DFT results

At the DFT-PBE level, HfSnSi2O8 [#119] (+4.5% shear strain between [100] and [001]) shows a theoretical E_g^dir of 2.619 eV.
According to DFT-PBE, TaNbN2 [#26] has a formation energy of -0.80 eV per atom.
According to HSE06@PBE, InAlN2 [#156] (+2% biaxial strain in the (11-20) plane, other dimensions held) has a theoretical E_g^dir of 1.776 eV. In experiments on Al0.5In0.5N (alloy, wurtzite, P63mc), the optical gap is 2.56 eV (film, sputtered on sapphire, degenerate n-type 10^20-10^21 cm-3, Burstein-Moss shifted).
At the r2SCAN+D3(BJ) level, In6P5As [#21] (+2.4% biaxial strain in the (001) plane) shows an electron effective mass m* of 0.05 m_0.
At the vdW-DF-C09 level, LiInB2Si2 [P-3m1] (at 3 GPa) shows a DOS within ~0.2 eV of E_F of 0.222 states/eV per atom.
At the DFT-PBEsol level, Li2HgGeO4 [#20] shows an elastic-constant Debye temperature T_D of 282.4 K.
At the DFT-PBE level, Cu6PtGa [P4/mmm] (-3% biaxial strain in the (110) plane, other dimensions held) shows a DOS within ~0.2 eV of E_F of 0.345 states/eV per atom, a strain-induced change in total energy of 26.51 meV per atom and a half-trace of the in-plane stress tensor (compression negative) of -11.64 GPa.
According to DFT-PBEsol, HfTiN [#31] has a V/N of 13.6 A^3/atom.